gas-phase reaction Hf(CH<sub>3</sub>O)<sub>2</sub>(OH)<sub>2</sub> + H<sub>2</sub>O → Hf(CH<sub>3</sub>O)(OH)<sub>3</sub> + CH<sub>3</sub>OH by ωB97X-D3(BJ) → Hf-O distance (new bond in the first product) 1.94 Å, Hf-O Mayer bond order (new bond in the first product) 0.99, Hirshfeld charge on the Hf in the first product 0.88 e, H-O distance (new bond in the second product) 0.96 Å, H-O Mayer bond order (new bond in the second product) 0.98
intermediate species in Hf–O bond rupture via F⁻ attack on HfF<sub>3</sub>-OHf(OH)<sub>3</sub> (a molecular model of HfO<sub>2</sub>) in aqueous medium, 3 further explicit waters, etchant at 1 mol/L, a path on which the metal first binds the new group; at this point: with the bond whole and a new group other than water on the metal by B3LYP-D4/C-PCM → Hf-O distance (bond to the leaving group) 2.190 Å
transition state of the gas-phase reaction Hf(CH3O)(MeCp)2(CH3) + HOSiH2OSiH2OH → Hf(OSiH2OSiH2OH)(MeCp)2(CH3) + CH3OH, singlet path; path: proton relay through the neighboring OH; second reactant: a molecular model of a pair of neighbouring silanols; surface modeled: silica by ωB97X-D3(BJ) → Hf-O distance (forming bond) 2.28 Å, Hf-O Mayer bond order (forming bond) 0.32, H-O distance (shorter forming bond) 1.19 Å, H-O Mayer bond order (shorter forming bond) 0.50, H-O distance (longer forming bond) 1.58 Å, H-O Mayer bond order (longer forming bond) 0.20